Al₃N₇Sc₄ (C2/m), neutral missing aluminum atom (VAl) (site 1 of 2), 42 atoms per supercell
functional: MS-B86bl
remark: doubtful: the moment doesn't fit the electron count, so bands are partly filled on this k-mesh
net spin magnetic moment per cell: 1.407 Bohr magnetons
maximum spin magnetic moment on a single atom: 0.170 Bohr magnetons

AlAsInP (I2₁2₁2₁), germanium dopant on an aluminum site (GeAl), substitution level 1/8
functional: GGA-PBEsol
energy of substitution: 1.69 eV

C₂GeSi₄ (Cm), neutral missing silicon atom (VSi) (site 4 of 8), 42 atoms per supercell
functional: DFT-LDA
density of states N(E) averaged over approximately E_F ± 0.4 eV: 0.171 states/eV per atom

(010) NbO₆SnTa surface (Cm), 3.8 Å thick
functional: DFT-LDA
E_vac − E_VBM: 6.85 eV

Bi₂S₂Se (Immm), arsenic dopant on a selenium site (AsSe), 20% As substitution
functional: HSE06 hybrid DFT
net spin magnetic moment per cell: 1 Bohr magnetons
maximum spin magnetic moment on a single atom: 0.401 Bohr magnetons

TiSe (P-6m2), (11-20) surface, 6.7 Å film
functional: r2SCAN meta-GGA
electron affinity χ: 3.83 eV

S₆SnTiZr (P3m1), scandium dopant on a titanium site (ScTi), substitution level 1/4
functional: r²SCAN+D3(BJ)
energy of substitution: -0.58 eV

LaAuGaAl2 (Imm2)
functional: HSE06 hybrid DFT
density of states N(E) averaged over approximately E_F ± 0.2 eV: 0.211 states/eV per atom

orthorhombic perovskite LaO₃Y
functional: MACE-MPA-0 (machine-learned potential)
atomic volume: 15.5 Å^3/atom

CrIr₃ (Pm3̄m), nickel dopant on an iridium site (NiIr), 8.33% Ni substitution
functional: r2SCAN meta-GGA
density of states N(E) averaged over approximately E_F ± 0.4 eV: 0.715 states/eV per atom
spin polarisation near the Fermi level: 37.05 %
net spin magnetic moment per cell: 5.927 Bohr magnetons
maximum spin magnetic moment on a single atom: 2.404 Bohr magnetons

Ca₃Sr₄, slab cut parallel to the (110) plane, t_film ≈ 10 Å, surface ∥ parent {110}_cubic, outermost Ca → Ba
functional: DFT-LDA
density of states N(E) averaged over approximately E_F ± 0.2 eV: 1.366 states/eV per atom

(112̄0) AuInSb₂ surface (P3m1), 4.3 Å thick
functional: GGA-PBEsol
surface energy σ: 0.40 J/m^2

As₂BaO₈V (C2/m)
functional: GGA-PBEsol
lowest optical phonon frequency at Γ (imaginary shown as negative): 44.62 cm⁻¹

Hf2NbAg (P4/mmm)
functional: r2SCAN meta-GGA
cell parameter a: 3.383 angstrom
lattice constant c: 6.897 angstrom

AgY₄ (I4/m), lead dopant on a silver site (PbAg), substitution level 1/5
functional: r²SCAN+SOC
energy of substitution: -0.76 eV

Hf4ZrS9Se (P3m1), neutral Hf vacancy (site 2 of 4), 60-atom cell
functional: r²SCAN+D3(BJ)
remark: doubtful: the cell, or its vacuum, may be too small for this result
calculated widest gap in the density of states around E_F: 0.996 eV
calculated gap between the highest occupied and lowest unoccupied levels: 0.996 eV